HISS predicts that the (110) surface of LiGaO₂ [I4̄2d] (thickness t = 4.7 Å) has an E_vac − E_CBM of 2.55 eV.

PBEsol predicts that the (110) surface of Sr₂Nb₂O₇ [C2/m] (thickness t = 16.9 Å) has an E_vac − E_CBM of 2.39 eV.

r2SCAN+rVV10 predicts that the (110) surface of K2NiF6 [Fm-3m] (8.6 Å film) has an E_vac − E_CBM of 6.43 eV.

v2-sregTM gives a substitutional F impurity at the Cl site in a sheet of ZrSe₂Cl₂ (25% F doping) (remark: doubtful) an E_vac − E_CBM of 4.35 eV.

HSE06 gives the (001) surface of Pb₂PdCl₆ [P2₁/c] (thickness t = 4.0 Å) an E_vac − E_CBM of 4.41 eV.

HSE06 predicts that the (112̄0) surface of AgInSe₂ [R3m] (thickness t = 8.6 Å) (remark: doubtful: this k-mesh is coarse for a metal) has an E_vac − E_CBM of 4.53 eV.

r2SCAN gives the (001) surface of scheelite LuNbO4 [I41/a] (10.7 Å film) an E_vac − E_CBM of 3.61 eV.

HSE12 predicts that a freestanding sheet of orthorhombic CuGeO₃ (2L) (remark: not the ground state) has an E_vac − E_CBM of 4.57 eV.

LDA gives the (001) surface of CsAuSe₃ [C2/c] (thickness t = 10.6 Å) an E_vac − E_CBM of 3.42 eV.

LDA predicts that a freestanding sheet of ordered Zr₀.₇₅Ti₀.₂₅S₂ [R3̄m] (3L) has an E_vac − E_CBM of 5.97 eV.

rMS-RPBEl gives the (112̄0) surface of Y₂PdAs₂ [P6₃mc] (thickness t = 6.4 Å) an E_vac − E_CBM of 3.56 eV.

optB86b-vdW predicts that the (110) surface of AgAt [F4̄3m] (thickness t = 14.1 Å) (remark: doubtful: the cells may differ in a second way, such as a distortion that only some of them made, so their differences needn't come from the stated change) has an E_vac − E_CBM of 4.74 eV.

HSE06 predicts that the (010) surface of ordered Mg₀.₄Cd₀.₆Se₀.₄Te₀.₆ [Imm2] (thickness t = 6.7 Å) has an E_vac − E_CBM of 3.66 eV.

r2SCAN gives the (110) surface of Cu2HfSe3 [C2/m] (11.2 Å film) an E_vac − E_CBM of 4.45 eV.

HSE06 gives the (112̄0) surface of ordered In₀.₅Ga₁.₅NAs [P3m1] (thickness t = 7.2 Å) an E_vac − E_CBM of 4.05 eV.

PBEsol+D3(BJ)+U predicts that the (010) surface of MgHgZnS₃ [Imm2] (thickness t = 8.0 Å) has an E_vac − E_CBM of 4.25 eV.